Calculated properties

Compound; Case; Functional; Remark; Pd 3d5/2 BE (vs. EF, one-point calibration to experiment) [eV]; Pd 3d5/2 chemical shift referenced to the substrate's own Pd 3d5/2 line [eV]
bare Pd(111); "surface Pd atom (bonded to H and 9 Pd; level with the adsorbate-free surface's top heavy atom; one of 8 alike) beside reacted Si2H6 (split into 2 × SiH (on Pd) and 4 × H (on Pd)), coverage 0.95 per nm²"; PBEsol ΔSCF on r²SCAN+rVV10 geometries; "its lab check passed, but had no case like this; other products may be lower"; 335.05; -0.04